Calculated properties

DD-PBE0 on HSE06 geometries run on HfSiO4 (I41/amd), Co on Hf's site, charge -3, spin 1, about C2v symmetry, nucleus: O with 1 Si at 1.59 Å, 1 Hf at 2.11 Å and 1 Co at 2.27 Å, 2.27 Å from the atom with the most spin, mean of 2 alike finished: a_iso(¹⁷O) = -11.0 MHz, ¹⁷O dipolar hyperfine coupling T (A∥ = a_iso + 2T) = -1.25 MHz, ¹⁷O quadrupole coupling constant = -2.83 MHz, N↑ − N↓ in the atom's Voronoi cell = 0.010 electrons
DD-PBE0 on HSE06 geometries run on HfZrO4 (Pc), Ti on Hf's site next to interstitial H, polar orthorhombic phase, Hf and Zr in alternate (001) planes, charge -2, spin 1/2, about C1 symmetry, nucleus: O with 1 Ti at 2.13 Å, 2 Zr at 2.14 to 2.25 Å and 1 Hf at 2.23 Å, 2.13 Å from the atom with the most spin finished: a_iso(¹⁷O) = 2.75 MHz, ¹⁷O dipolar hyperfine coupling T (A∥ = a_iso + 2T) = -1.84 MHz, ¹⁷O quadrupole coupling constant = -0.77 MHz, N↑ − N↓ in the atom's Voronoi cell = 0.015 electrons
PBEsol on HSE06 geometries run on MgO (Fm3̄m), sulfur on the oxygen site (S_O), charge +3, spin 1/2, about C1 symmetry, nucleus: O with 6 Mg at 2.08 to 2.17 Å, 3.35 Å from the atom with the most spin (remark: this charge is never the stable one) finished: a_iso(¹⁷O) = -0.90 MHz, ¹⁷O dipolar hyperfine coupling T (A∥ = a_iso + 2T) = -3.76 MHz, N↑ − N↓ in the atom's Voronoi cell = 0.023 electrons
DD-PBE0 on HSE06 geometries run on cubic O₃Y₂, hafnium–hydrogen defect pair (Hf_Y–Hᵢ), charge +1, spin 1/2, on the Y site with 6 O at a mean 2.28 Å, about C1 symmetry, nucleus: O with 4 Y at 2.26 to 2.33 Å and 1 H at 2.48 Å, 2.48 Å from the atom with the most spin (remark: this charge is never the stable one) finished: a_iso(¹⁷O) = -14.2 MHz, ¹⁷O dipolar hyperfine coupling T (A∥ = a_iso + 2T) = -9.39 MHz, ¹⁷O quadrupole coupling constant = -1.12 MHz, N↑ − N↓ in the atom's Voronoi cell = 0.053 electrons
DFT-HSE06 run on monoclinic O₂Zr, niobium–oxygen defect pair (Nb_Zr–Oᵢ), charge -2, spin 1/2, about C1 symmetry, nucleus: O with 3 Zr at 2.15 to 2.25 Å and 1 Nb at 2.33 Å, 2.33 Å from the atom with the most spin finished: a_iso(¹⁷O) = -1.13 MHz, ¹⁷O dipolar hyperfine coupling T (A∥ = a_iso + 2T) = -2.05 MHz, ¹⁷O quadrupole coupling constant = -0.80 MHz, η_EFG = 0.69, N↑ − N↓ in the atom's Voronoi cell = 0.022 electrons, net p-electron spin within the atom's projector augmented-wave sphere = 0.003 electrons
DFT-HSE06 run on alpha-Al2O3 (R-3c), Sc on Al's site, charge +1, spin 1/2, about C1 symmetry, nucleus: O with 4 Al at 1.89 to 2.07 Å, 2.39 Å from the atom with the most spin finished: a_iso(¹⁷O) = -32.9 MHz, ¹⁷O dipolar hyperfine coupling T (A∥ = a_iso + 2T) = -44.9 MHz, ¹⁷O quadrupole coupling constant = -2.95 MHz, η_EFG = 0.44, N↑ − N↓ in the atom's Voronoi cell = 0.266 electrons, integrated s spin density inside the atomic PAW sphere = 0.006 electrons
r²SCAN on HSE06 geometries run on quartz-type GeO₂, fluorine–yttrium defect pair (F_O–Y_Ge), charge -1, spin 1/2, about C1 symmetry, nucleus: O with 2 Ge at 1.74 to 1.79 Å, 1.79 Å from the atom with the most spin (remark: this charge is never the stable one; in a test radical the isotropic part was over 25% off the all-electron value) finished: a_iso(¹⁷O) = -98.3 MHz, ¹⁷O dipolar hyperfine coupling T (A∥ = a_iso + 2T) = -24.9 MHz
PBEsol on HSE06 geometries run on antiferrodistortive O₃SrTi, technetium on the titanium site (Tc_Ti), charge 0, spin 3/2, about C1 symmetry, nucleus: O with 1 Ti at 1.92 Å, 1 Tc at 1.99 Å and 3 Sr at 2.71 to 2.78 Å, 1.99 Å from the atom with the most spin, mean of 2 alike (remark: some of the distortion may be the host's own) finished: a_iso(¹⁷O) = 1.25 MHz, ¹⁷O dipolar hyperfine coupling T (A∥ = a_iso + 2T) = 1.92 MHz, ¹⁷O quadrupole coupling constant = -2.13 MHz, N↑ − N↓ in the atom's Voronoi cell = 0.091 electrons
DFT-HSE06 run on monoclinic Ga₂O₃, selenium on the oxygen site (Se_O), charge +3, spin 1/2, on the O site with 3 Ga at a mean 1.91 Å, about C1 symmetry, nucleus: O with 3 Ga at 1.81 to 1.94 Å, 2.98 Å from the atom with the most spin (remark: this charge is never the stable one) finished: a_iso(¹⁷O) = -9.36 MHz, ¹⁷O dipolar hyperfine coupling T (A∥ = a_iso + 2T) = -5.79 MHz, ¹⁷O quadrupole coupling constant = 6.47 MHz, η_EFG = 0.30, N↑ − N↓ in the atom's Voronoi cell = 0.035 electrons, integrated s spin density inside the atomic PAW sphere = 0.001 electrons
r²SCAN on HSE06 geometries run on monoclinic HfO₂, scandium–zirconium defect pair (Sc_Hf–Zr_Hf), charge +1, spin 1, about C1 symmetry, nucleus: O with 1 Sc at 2.16 Å and 2 Hf at 2.16 to 2.23 Å, with the most spin (remark: in a test radical the isotropic part was over 25% off the all-electron value) finished: a_iso(¹⁷O) = -41.9 MHz, ¹⁷O dipolar hyperfine coupling T (A∥ = a_iso + 2T) = -53.2 MHz
PBEsol on HSE06 geometries run on hexagonal La₂O₃ (P3̄m1), hafnium–strontium defect pair (Hf_La–Sr_La), charge +1, spin 1/2, about C1 symmetry, nucleus: O with 1 Hf at 2.01 Å and 3 La at 2.52 to 2.81 Å, part of the defect, 2.42 Å from the atom with the most spin (remark: a lower, rearranged state exists) finished: a_iso(¹⁷O) = -27.1 MHz, ¹⁷O dipolar hyperfine coupling T (A∥ = a_iso + 2T) = -40.5 MHz, ¹⁷O quadrupole coupling constant = -4.17 MHz, N↑ − N↓ in the atom's Voronoi cell = 0.269 electrons
DFT-HSE06 run on alpha-quartz O₂Si, gallium–sulfur defect pair (Ga_Si–S_O), charge +2, spin 1/2, about C1 symmetry, nucleus: O with 2 Si at 1.62 Å, 2.86 Å from the atom with the most spin finished: a_iso(¹⁷O) = -13.9 MHz, ¹⁷O dipolar hyperfine coupling T (A∥ = a_iso + 2T) = -4.30 MHz, ¹⁷O quadrupole coupling constant = -5.38 MHz, η_EFG = 0.24, N↑ − N↓ in the atom's Voronoi cell = 0.029 electrons, integrated s spin density inside the atomic PAW sphere = 0.002 electrons
DD-PBE0 on HSE06 geometries run on anatase O₂Ti, cobalt on the titanium site (Co_Ti), charge +1, spin 1, about Cs symmetry, nucleus: O with 1 Co at 1.90 Å and 2 Ti at 1.92 to 1.98 Å, 1.9 Å from the atom with the most spin, mean of 2 alike (remark: a lower, rearranged state exists) finished: a_iso(¹⁷O) = -1.88 MHz, ¹⁷O dipolar hyperfine coupling T (A∥ = a_iso + 2T) = 1.81 MHz, ¹⁷O quadrupole coupling constant = -5.47 MHz, N↑ − N↓ in the atom's Voronoi cell = -0.017 electrons